| Compound | Space group | Method | Result |
|---|---|---|---|
| Ca3AuGa3Sn2 | P-62m | DFT-r2SCAN | reflectivity at 450 nm 59 %; reflectivity at 550 nm 65 %; reflectivity at 633 nm 63 %; reflectivity at 650 nm 62 % |
| Mg2Cu3Zn | R-3m, rhombohedral | DFT-r2SCAN | mean atoms-in-molecules (AIM) basin volume for Mg 6.3 Å³; mean atoms-in-molecules (AIM) basin volume for Cu 18.7 Å³; mean atoms-in-molecules (AIM) basin volume for Zn 18.0 Å³ |
| AuCrO4 | P21/m, monoclinic | r2SCAN+U | NN Cr–O separation 1.59 Å; NN Au–O separation 2.04 Å |
| La2MgIr4As3 | P-4m2 | DFT-r2SCAN | volume 19 Å³/atom |